First-principles data

| compound | case | method | remark | thermodynamic threshold energy at 0 K [eV] |
|---|---|---|---|---|
| gas-phase dissociative ionization e⁻ + Si(iBu)F2 → Si(iBu)F + F⁺ + 2 e⁻ | - | r2SCAN-D4//ωB97X-D3(BJ) | not checked against measurements | 22.99 |
| dissociative electron attachment to gas-phase HfCl4(PH3) yielding Cl⁻ and HfCl3(PH3) | - | ωB97M-V//ωB97X-D3(BJ) | not checked against measurements | 1.50 |
| gas-phase dissociative ionization e⁻ + SeH(SMe) → Se(SMe)⁺ + H + 2 e⁻ | - | r2SCAN-D4//ωB97X-D3(BJ) | not checked against measurements | 11.14 |
| the gas-phase dissociative electron attachment e⁻ + RuOF → RuF + O⁻ | - | CCSD(T)//ωB97X-D3(BJ) | not checked against measurements; some of this molecule's thresholds have a large triples correction; a ground state's spin is unsure | 4.02 |
| gas-phase ion-pair formation e⁻ + CuCp(PMe3) → CuCp⁻ + PMe3⁺ + e⁻ | - | B2GP-PLYP-D3(BJ)//ωB97X-D3(BJ) | not checked against measurements; a structure keeps a stray imaginary mode | 9.32 |
| gas-phase electron–AlOF2 collision process yielding the AlOF⁺ fragment ion, a neutral F atom and 2 free electrons | - | ωB97M-V//ωB97X-D3(BJ) | not checked against measurements | 15.17 |
| gas-phase dissociative ionization e⁻ + Mo(NtBu)(NH2) → Mo(NtBu) + NH2⁺ + 2 e⁻ | - | PBE0-D3(BJ)//ωB97X-D3(BJ) | not checked against measurements; a ground state's spin is unsure | 15.28 |
| ion-pair process e⁻ + GaH2(OH2) → [GaH2]⁻ + [H2O]⁺ + e⁻ (gas phase) | - | r2SCAN-D4//ωB97X-D3(BJ) | not checked against measurements | 11.69 |
| gas-phase dissociative ionization e⁻ + BCl2(dmae) → BCl2 + dmae⁺ (rearranged) + 2 e⁻ | dmae: 2-dimethylaminoethoxo | ωB97M-V//ωB97X-D3(BJ) | not checked against measurements | 11.29 |
| gas-phase dissociative ionization e⁻ + TeMe(CF3) → TeMe⁺ + CF3 + 2 e⁻ | - | PBE0-D3(BJ)//ωB97X-D3(BJ) | not checked against measurements | 10.47 |
| the gas-phase dissociative ionization e⁻ + SbOF → SbO⁺ + F + 2 e⁻ | - | CCSD(T)//ωB97X-D3(BJ) | not checked against measurements | 12.69 |
| gas-phase dissociative ionization e⁻ + i-C3F7CN → CF3CF(CF2)CN⁺ + F + 2 e⁻ | parent molecule: heptafluoroisobutyronitrile | r2SCAN-D4//ωB97X-D3(BJ) | - | 14.37 |
| the gas-phase dissociative electron attachment e⁻ + AlH2(OH) → AlH(OH) + H⁻ | - | CCSD(T)//ωB97X-D3(BJ) | not checked against measurements | 2.88 |
| gas-phase dissociative electron attachment e⁻ + EtC≡CEt → CH3CH2CC + C2H5⁻ | parent molecule: 3-hexyne | ωB97M-V//ωB97X-D3(BJ) | not checked against measurements | 5.66 |
| gas-phase electron–ClCO collision process yielding the CO⁺ fragment ion, a neutral Cl atom and 2 free electrons | - | PBE0-D3(BJ)//ωB97X-D3(BJ) | not checked against measurements | 14.65 |
| formation of the CoHF⁺/H⁻ ion pair in electron collisions with free CoH2F molecules | - | PBE0-D3(BJ)//ωB97X-D3(BJ) | not checked against measurements; a ground state's spin is unsure; a species has a lower, rearranged form | 10.29 |
| dissociative attachment (e + CuCl → Cu⁻ + Cl, gas phase) | - | CCSD(T)//ωB97X-D3(BJ) | not checked against measurements | 2.51 |
| gas-phase ion-pair formation e⁻ + Rh(Me-amd)(cod) → Rh(Me-amd)⁻ + cod⁺ + e⁻ | Me-amd: N,N'-dimethylacetamidinato, cod: 1,5-cyclooctadiene | r2SCAN-D4//ωB97X-D3(BJ) | not checked against measurements; a ground state's spin is unsure | 11.88 |
| the gas-phase dissociative electron attachment e⁻ + SeO2Br2 → SeOBr2 + O⁻ | - | ωB97M-V//ωB97X-D3(BJ) | not checked against measurements | 0.72 |
| W(OH)⁻ + F dissociation channel of electron attachment to an isolated WF(OH) molecule | - | PBE0-D3(BJ)//ωB97X-D3(BJ) | not checked against measurements; a ground state's spin is unsure | 5.30 |
| ScCl2⁻ + Cl dissociation channel of electron attachment to an isolated ScCl3 molecule | - | r2SCAN-D4//ωB97X-D3(BJ) | not checked against measurements | 3.84 |
| gas-phase dissociative electron attachment e⁻ + GaMeI → GaMe + I⁻ | - | CCSD(T)//ωB97X-D3(BJ) | not checked against measurements | -1.33 |
| the gas-phase dissociative ionization e⁻ + C2H5Cl → C2H5 + Cl⁺ + 2 e⁻ | parent molecule: chloroethane | r2SCAN-D4//ωB97X-D3(BJ) | - | 16.44 |
| the gas-phase ion-pair formation e⁻ + MoBr2(CO)4 → MoBr2(CO)3⁻ + CO⁺ + e⁻ | - | PBE0-D3(BJ)//ωB97X-D3(BJ) | not checked against measurements | 11.82 |